First-principles data

A calcium–zirconium defect pair (Ca_Al–Zr_Al) in α-Al₂O₃ (charge +2, spin 1, about C1 symmetry, nucleus: O with 3 Al at 1.87 to 1.94 Å, 1 O at 2.13 Å and 1 Ca at 2.14 Å, 2.13 Å from the atom with the most spin) was studied in r2SCAN on HSE06 geometries (remark: in a test radical the isotropic part was over 25% off the all-electron value), where its isotropic ¹⁷O HFCC equals -41.3 MHz and its A_dip(¹⁷O) (A∥ = A_iso + 2A_dip) equals -34.5 MHz.

Within PBEsol, HfO₂ (polar orthorhombic Pca2₁) doped with Nd on 6.25% of the cation sublattice and charge-balanced by vacancies on 1.56% of O sites (clamped to the polar phase's (111) plane at -2% biaxial strain, in its own lowest orientation, one quasi-random Hf30Nd2O63 cell) (remark: not checked against measurements) is found to have a pseudocubic lattice parameter, shortest axis of 5.028 Å, an intermediate axis length of the pseudocubic unit cell of 5.062 Å and a largest pseudocubic lattice parameter of 5.208 Å.

Within HSE06, a substitutional cobalt impurity at the titanium site (Co_Ti) in rutile (O₂Ti) (net spin 2 μB at charge +1 and 1 μB at charge 0) (remark: one charge is never the lowest (negative U); the same atoms are lower as another defect; a real capture probably passes through an excited state; depends on the cell's size; from an extrapolated curve; such barriers missed their lab check, and real ones can be far lower) is found to have a Marcus barrier for conduction-band electron capture by the +1 charge state of 0.66 eV.

Within PBEsol on r2SCAN geometries, interstitial rhodium (Rhᵢ) diffusion in AlCTa₂ [P6₃/mmc] (remark: not checked against measurements) is found to have a migration barrier within the (001) plane of 0.59 eV, an upper bound on the 3D migration barrier of 9.48 eV and a transition-state solution energy of Rh, highest saddle, vs. elemental bulk Rh of 0.92 eV.

A magnesium–titanium defect pair (Mg_Al–Ti_Al) in 2H-AlN (charge -1, spin 1/2, about Cs symmetry, nucleus: Al with 4 N at 1.85 to 1.89 Å, 3.03 Å from the atom with the most spin, mean of 2 alike) was studied in r2SCAN on HSE06 geometries, where its aluminum-27 nuclear quadrupole coupling eQV_zz/h equals -3.39 MHz and its atomic spin population (Voronoi partitioning) equals 0.005 electrons.

Within rev-vdW-DF2 on r2SCAN+rVV10 geometries, the reaction Si-Si + H2 → Si-H + H-Si of one molecule with one Si-Si bond in Si₅₂N₅₆H₁₆ model of Si-rich a-SiN:H with 13% hydrogen content (at one 2.37 Å bond picked as typical, with the attacked Si bonded to 2 N and 2 Si, and the leaving Si to 1 H, 2 N and 1 Si at angles of 100°, 114° and 119° to the bond) (remark: the same calculation in r2SCAN+rVV10 missed its lab check on reaction energies; the glass is a bond-switching model) is found to have a reaction energy ΔE referenced to the isolated molecule and the bare glass, negative if favorable of 0.89 eV.

Within r²SCAN, a Zn atom (bonded to 4 O; 2.85 Å from the defect) at an O vacancy holding two H (charge +2; as one H on metal and a hydroxyl; the missing O was bonded to 3 In and 1 Zn; nearest metals Zn at 1.8 Å, In at 2.2 Å, In at 2.3 Å, In at 2.8 Å and In at 3.0 Å) in amorphous indium-zinc oxide (1:1 In:Zn) (remark: such values missed their lab check; a learned potential made the glass) is found to have a ⁶⁷Zn NMR quadrupolar coupling parameter C_Q of 11.1 MHz and an electric field gradient asymmetry parameter of 0.86.

Within r2SCAN+rVV10//rev-vdW-DF2, ScI₃_ad on the Al₃Sc(111) facet terminated by both Al and Sc and already bearing CH₃ at a surface density of 8.6 nm⁻² (1.16 nm² cell) (remark: the same calculation in rev-vdW-DF2 missed its lab check on clean surfaces) is found to have an E_ads (negative if bound) of -1.55 eV.

Within r2SCAN ΔSCF on r2SCAN+rVV10 geometries, a Hf atom (in a molecule with no bond to the surface; bonded to 3 N and 5 C) of intact adsorbed HfCp(NMe2)3 on Si(100)-(2×1):H,OH with one of each on every dimer and all OH along the same edge of the row (coverage 0.85 per nm²) (remark: its lab check passed, but had no case like this; the surface is metastable, as it has a lower form; its calibration, in a metal, may not carry over; less sure for a transition metal in a compound) is found to have a Hf 4f7/2 core ionization energy (relative to the vacuum level of the surface with no adsorbate, calibrated using one experimental peak) of 20.50 eV.

Within HSE06, a near-interface V_Ga at HfO₂/GaAs(110) (3.3 Å into the GaAs from interface 2, the lower (110) face of GaAs against HfO2, at a site bonded to 4 As) (remark: one site in one model; this method missed its lab check) is found to have a -2/-3 CTL relative to the GaAs VBM of 0.64 eV, a depth of the (-2/-3) level below the GaAs conduction band minimum of 0.60 eV, a (-2/-3) charge transition level above the a-HfO₂ VBM of 3.78 eV and an energy from the -2/-3 transition level up to the amorphous HfO₂ CBM of 1.77 eV.

interstitial Si near the interface of SiO2 on Si(001) (model 3) (0.2 Å into the amorphous SiO2 from interface 1, bonded to 2 O + 2 Si at charge +2, bonded to 1 O + 2 Si at charge 0) was studied in HSE06 (remark: one site in one model), where its net spin polarization N↑ − N↓ in charge state 0 equals 0.00 Bohr magnetons, its shortest bond length of the Si atom, to O, charge state 0 equals 1.647 Å and its IAO atomic charge of Si for the defect in charge state 0 equals 0.29 e.

A substitutional manganese impurity at the boron site (Mn_B) in c-BN (charge +2, spin 1, about Td symmetry) was studied in DD-PBE0 on HSE06 geometries, where its total net spin on boron atoms equals 0.16 electrons, its total net spin on manganese atoms equals 2.19 electrons and its total net spin on nitrogen atoms equals -0.35 electrons.

Within r2SCAN on r2SCAN+rVV10 geometries, a surface O atom (bonded to 3 Zr, and to Hf of the adsorbate; 0.8 Å below the adsorbate-free surface's top heavy atom) beside intact adsorbed Hf(NMe2)4 on ZrO₂(1̄11) (monoclinic, hydroxylated, bridging OH at 4.5 nm⁻²) (coverage 0.75 per nm²) (remark: a bond of the surface opens) is found to have a ground-state Bader charge of O of -1.36 e and a QTAIM charge of O in the presence of the core hole, including the hole's charge of -0.84 e.

HCN* on Ir(100) was studied in rev-vdW-DF2, where its ΔE_ZPE upon adsorption equals 0.06 eV, its net Bader charge of the adsorbate equals -0.62 e, its adsorption-induced work function change at a coverage of one adsorbate per 1.19 nm² equals -0.20 eV and its maximum harmonic vibrational wavenumber of the adsorbate equals 2978 cm⁻¹.

Within optB86b-vdW on r2SCAN geometries, hafnium diffusion via vacancies in NTi₂ [P4₂/mnm] (on Ti's site, paired with a vacancy of Ti) (remark: the same calculation in r2SCAN missed its lab check) is found to have an activation energy of diffusion at a fixed vacancy concentration of 2.14 eV.

A Cl atom (bonded to In of the surface) of reacted Si2Cl6 (split into Cl5Si2 (on P) and Cl (on In)) on clean InP(110) (coverage 0.68 per nm²) was studied in HSE06 ΔSCF on r2SCAN+rVV10 geometries (remark: its lab check passed, but had no case like this; other products may be lower), where its Cl 2p3/2 core ionization energy (relative to the vacuum level of the surface with no adsorbate, calibrated using one experimental peak) equals 202.56 eV.

an isolated slab with 6 metal-atom layers built from bulk P21/c Hf₀.₅Zr₀.₅O₂ in the (1̄11) orientation (Hf and Zr in alternate planes, with 2 H2O taken up on each face, doped with 2 Gd for Hf and 1 O vacancy per 44 Å² cell, dopants in the second cation layer at the face with the higher vacuum level before doping) was studied in r2SCAN+rVV10 (remark: not checked against measurements; sensitive to the arrangement of H), where its Δ(ΔE_vac) on doping (higher minus lower vacuum-level face of the undoped film) equals -0.43 eV.

Within PBEsol on HSE06 geometries, a carbon–carbon defect pair (C_O–C_O) in ordered Hf₀.₅Zr₀.₅O₂ [Pc] (polar orthorhombic phase, Hf and Zr in alternate (001) planes, charge -1, spin 1/2, on the O site with 2 Hf and 2 Zr at a mean 2.19 Å and the O site with 2 Hf and 2 Zr at a mean 2.19 Å, about C1 symmetry) (remark: this charge is never the stable one) is found to have a total net spin on carbon atoms of 0.55 electrons, a total net spin on hafnium atoms of 0.25 electrons, a total net spin on oxygen atoms of 0.16 electrons and a total net spin on zirconium atoms of 0.04 electrons.

an O vacancy with one H inside, in amorphous InSnO (cation ratio In:Sn = 5:1) (mean over sites) was studied in HSE06 (relaxed in HSE06) (remark: a learned potential made the glass; not checked against measurements; the RPA puts such levels lower in energy; some of its traps are shallow in r2SCAN, and may ionise in a larger cell; leaves out sites that trap nothing; at some sites another trap is over 1 eV lower), where its (+/-) thermodynamic transition level below the conduction band edge equals -1.19 eV and its position of the +1/-1 charge-state transition below the conduction band bottom, once each charge state has taken any downhill hop equals -1.40 eV.

Within r²SCAN, O interstitial near the amorphous ZrO₂/amorphous Al₂O₃ interface (4.3 Å into the amorphous ZrO2 from interface 1, bonded to 1 O + 2 Zr at charge +2, bonded to 3 Zr at charge -2, Fermi level at the VBM of amorphous ZrO2, against O2 molecules) (remark: one site in one model; its depth differs with its charge; not checked against measurements) is found to have a formation energy, charge state +1 of 0.21 eV and a formation energy, charge state -2 of 2.83 eV.

Within r²SCAN, AlAs [F4̄3m] (in shear on (111) along [-1-12], other stresses relaxed) (remark: not checked against measurements; approximate; only a few wavevectors were tested) is found to have a σ_true at first loss of stability (elastic instability) of 12.1 GPa and a critical engineering shear strain γc for the first lattice instability of 28.5 %.

Within r²SCAN, a magnesium–vacancy defect pair (Mg_Al–V_Al) in rhombohedral perovskite AlLaO₃ (in its lowest form at each charge) (remark: rough, as the host's stress is far from linear; the pair may not be bound; not checked against measurements) is found to have a lowest eigenvalue of the elastic dipole tensor in charge state -4, with the Fermi level at the VBM (positive for lattice expansion) of 19.4 eV, an intermediate principal component of the defect elastic dipole in charge state -4, Fermi energy at the valence-band maximum, positive for a defect that expands the host of 22.7 eV and a largest principal value of the elastic dipole tensor in charge state -4 with the Fermi level at the VBM (positive for lattice expansion) of 23.4 eV.

Within r2SCAN+rVV10, the band of the C-H stretch of CH bonded to two C and Ru (4 modes per cell) at the reacting site before the step O-Ru(EtCp)* + N2H4 → O-Ru(NHNH2)* + EtCpH (earlier: Ru(EtCp)(dmpd) binds at O-H and loses dmpd as Hdmpd; dmpd = 2,4-dimethylpentadienyl) on α-cristobalite SiO2(101) with 4.9 single silanols per nm² (1.6 nm² cell) (remark: such values missed their lab check in r2SCAN+rVV10) is found to have a minimum harmonic wavenumber among the band's modes of 3192 cm⁻¹ and an upper end of the band's harmonic frequency range of 3216 cm⁻¹.

The etch step (*N)2(*NH)SiH + HF(g) + NH3(g) → (*N)2SiHF···*NH2 + NH3(g) (HF adding across the Si-N back bond (to *NH), with NH3 as the proton's relay) on β-Si₃N₄(0001) with surface Si-H and NH densities of 6.0 and 6.0 nm⁻² (1.50 nm² cell) was studied in r2SCAN+rVV10 (remark: not checked against measurements), where its pre-reaction coadsorption energy of the two molecules (negative values indicate binding) equals -1.21 eV, its ΔE_rxn with reactants and products at infinite separation equals -0.01 eV, its reaction energy before product desorption (relative to isolated reactants) equals -0.27 eV and its energy required to desorb the volatile reaction product equals 0.25 eV.

An O atom (neighbours In at 2.06 Å (which has 6 O), In at 2.09 Å (6 O), In at 2.16 Å (6 O); 3.84 Å from the defect) at an O vacancy holding one H (charge -1; as H on metal; the missing O was bonded to 1 In and 3 Zn; nearest metals In at 1.6 Å, Zn at 2.0 Å, Zn at 2.0 Å, Zn at 2.2 Å and Zn at 3.1 Å) in amorphous InGaZnO_x (In/Ga/Zn molar ratio 2/1/3) was studied in r²SCAN (remark: not checked against measurements; a learned potential made the glass; it may ionize in a larger cell; metals trap two of the electrons, and in HSE06 such forms are almost never as stable as charge +1; without the cell's charged background, about 0.2 eV higher per unit of positive charge; with the core hole its sign may differ), where its initial-state O 1s binding energy relative to the average for oxygen in the defect-free film equals -0.85 eV and its O 1s binding energy shift in the initial-state approximation, relative to the same atom without the defect equals -0.36 eV.

Within PW6B95-D3(BJ)//ωB97X-D3(BJ), the ligand-exchange pathway from Al(CH₃)₂Cl + SiH₂I₂ to Al(CH₃)₂I + SiH₂ClI in the gas phase (remark: not checked against measurements) is found to have a ΔH of reaction at 298 K of 0.7 kJ/mol.

Within HSE06, a titanium–lithium defect pair (Ti_Hf–Liᵢ) in baddeleyite-type HfO₂ (net spin 1 μB at charge +2 and 0 μB at charge +1) (remark: the same atoms are lower as another defect; from an extrapolated curve; such values missed their lab check) is found to have a Franck–Condon shift dFC in charge state +2, from the geometry of charge state +1 of 1.02 eV and a Huang–Rhys factor in charge state +2, starting from the geometry of charge state +1 of 29.

Within DD-RSH-CAM, Rh on Mg's site in rutile MgF2 [P42/mnm] is found to have a nearest-neighbor Rh-F distance (charge state +2) of 1.85 Å, an off-centre displacement of the Rh atom at charge +2 of 0.01 Å, a nearest-neighbor Rh-F distance (charge state +1) of 1.94 Å, an off-centre displacement of the Rh atom at charge +1 of 0.01 Å, a nearest-neighbor Rh-F distance (charge state 0) of 2.03 Å and an off-centre displacement of the Rh atom at charge 0 of 0.01 Å.

Within PBEsol, a 6-atom In cluster on Rh(111) (lowest form found, unreacted with the surface) (remark: the same calculation in r2SCAN+rVV10 missed its lab check; a larger cell may hold a lower, longer shape) is found to have a cluster binding energy per atom vs. separated adatoms on the surface (positive = bound) of 0.10 eV, an adatom detachment energy (one atom, final state an isolated adatom) of 0.15 eV, an average binding energy per atom of the supported cluster, free-atom reference (positive = bound) of 3.81 eV, a fragmentation energy into adsorbed clusters of 4 and 2 atoms of 0.22 eV and a fragmentation energy into adsorbed clusters of 3 and 3 atoms of 0.22 eV.

Within DD-r2SCAN, a substitutional palladium impurity at the tin site (Pd_Sn) in rutile O₂Sn (in its lowest form at each charge) (remark: not checked against measurements) is found to have a (+/0) thermodynamic transition level above the valence band edge of 0.80 eV, a rate of change with pressure of ET − EV for the (+1/0) level of -5 meV/GPa and a pressure coefficient of EC − ε(+1/0) of 59 meV/GPa.

Within r2SCAN+rVV10//rev-vdW-DF2, the reaction Ru(cymene)(tmm)* + O* → Ru(cyclo[C(C(CH3)2)CHCHC(CH3)CHCH])(tmm)* + OH* on Ru(0001) precovered with 5.0 O per nm² (1.59 nm² cell, cymene: p-cymene, tmm: trimethylenemethane) (remark: the same calculation in rev-vdW-DF2 missed its lab check on clean surfaces' barriers) is found to have a ΔE‡ from the separately adsorbed reactants of 1.73 eV.

polar Pca2₁ HfO₂ with cation-site fractions of 6.25% Al and 3.12% Mo (stress-free, one quasi-random Hf29Al2MoO64 cell) was studied in r²SCAN (remark: not checked against measurements), where its unit-cell edge length a equals 5.277 Å, its lattice constant b equals 4.999 Å and its lattice parameter c equals 5.042 Å.